Computed values

1. AlGa2N3 (Imm2), at 8 GPa: PET-OMat-S (machine-learned potential) B0 210 GPa